First-principles data

We ran HSE06 hybrid DFT on InAl2B2As5 in Imm2 and found that its volume is 20 Å³/atom.